tetragonal GaNi$_{6}$Te$_{2}$ (No. 107) by r2SCAN meta-GGA => volume per atom 14.4 Å³ per atom
triclinic BaO$_{18}$V$_{13}$ (No. 2) by r2SCAN+U => shortest V–O distance 1.95 angstrom, shortest Ba–O distance 2.91 angstrom
rhombohedral BaIn$_{4}$Pd$_{2}$Pt (No. 166) by r2SCAN meta-GGA => modulus of the palladium nuclear quadrupole coupling e²Qq/h 14.2 MHz, maximum palladium nuclear quadrupole resonance (NQR) frequency 4.26 MHz
La2Pt4B (P21/m) by r2SCAN meta-GGA => ρλ along the worst axis 71.1 ×10⁻¹⁶ Ω m²
monoclinic CrCu$_{4}$Li$_{3}$O$_{8}$ (No. 12) by r2SCAN+U => mean Li Bader volume 3.0 Å3, mean Cu Bader volume 8.8 Å3, mean Cr Bader volume 6.8 Å3, mean O Bader volume 11.9 Å3
Zn2CrWO6 (P21/c) by r2SCAN+U => magnetic Curie temperature 90 K, mean-field estimate of the ordering temperature 139 K, Curie–Weiss temperature 87 K, magnon bandwidth W 94 meV, magnon stiffness constant D 72 meV Å², A$_{exch}$ 1.1 pJ/m
monoclinic NSr$_{4}$Zn (No. 12) by r2SCAN+rVV10 => modulus of the nitrogen nuclear quadrupole coupling e²Qq/h 0.423 MHz, maximum nitrogen nuclear quadrupole resonance (NQR) frequency 0.378 MHz
tetragonal CInScY$_{2}$ (No. 123) by r2SCAN meta-GGA => G 74.0 GPa, modulus of elasticity 174 GPa, ν 0.17, crystal density 5.25 g/cc, B 89.0 GPa, universal anisotropy index A^U 0.05
Zn2TcBr8 (C2/m, No. 12) by r2SCAN+rVV10 => ΔH$_{f}$ -0.75 eV atom⁻¹
orthorhombic GaMnNi$_{14}$ (No. 38) by r2SCAN meta-GGA => N_3d(E$_{F}$) of Mn in states/(eV·Mn atom) 0.25, N_3d(E$_{F}$) of Ni in states/(eV·Ni atom) 1.01, N_4s(E$_{F}$) of Ga in states/(eV·Ga atom) 0.089, N_4p(E$_{F}$) of Ga in states/(eV·Ga atom) 0.23
orthorhombic GePt$_{6}$Rh (No. 69) by r2SCAN meta-GGA => volume per atom 15.1 Å³ per atom
Ir2ZnIn (Fm-3m) by r2SCAN meta-GGA => DOS at E$_{F}$ 0.25 per eV per atom